DFT results

crystal & symmetry & theory & computed E_gap [eV] \\
\hline
Fe7Co & Fm-3m & DFT-r2SCAN & 0.00 \\
ZrTi2Pt4Si4 & Imm2 & HISS & 0.00 \\